Simulation summary

Formula & Symmetry & Case & Functional & Remark & Principal ³³S hyperfine value (smallest in size) [MHz] & Principal ³³S hyperfine value (middle in size) [MHz] & Principal ³³S hyperfine value (largest in size) [MHz] \\
\hline
zincblende SiGe & F-43m & sulfur at the silicon position, an ordered alloy, charge +1, spin 1/2, about Td symmetry, nucleus: S with 4 Ge at 2.51 Å, part of the defect, 2.51 Å from the atom with the most spin & HSE06 hybrid DFT & the isotropic part lacks core polarization & 374 & 374 & 374 \\
4H-SiC & P6_3mc & pair made of a carbon-on-silicon antisite defect and sulfur at the carbon position, 4H polytype, charge +1, spin 1/2, on the hexagonal site of C and the quasi-cubic site of Si, about Cs symmetry, nucleus: S with 3 Si at 2.13 to 2.15 Å, part of the defect, 2.45 Å from the atom with the most spin & HSE06 hybrid DFT & the isotropic part lacks core polarization & 43.7 & 43.9 & 49.1 \\